Simulation summary

Li2AlGaI8 (I-42m); PBE+D3(BJ) (remark: doubtful: the cell and its end members may not have kept one structure); alloy formation enthalpy from the P-4m2 parent compounds LiGaI4 and LiAlI4 -2.900 meV per atom